hydroxylated monoclinic HfO$_2$(-111) surface with 2.3 terminal and 2.3 bridging OH groups per nm², reaction O-H* + Ru(EtCp)2 → O-Ru(EtCp)* + EtCpH (Ru(EtCp)2 = bis(ethylcyclopentadienyl)ruthenium) at a full inhibitor layer of aniline (bound by aniline + OH* → C6H6N* + H2O; 4.6 per nm²), less one molecule per cell,, 1.31 nm² cell by optB88-vdW//r2SCAN+rVV10 (remark: not checked against measurements; from a constrained structure, not a true saddle) -> transition-state energy relative to the separated reactants 5.43 eV, activation energy from the adsorbed state 6.46 eV, E$_{TS}$(inhibited) − E$_{TS}$(uninhibited), each at its best site 4.69 eV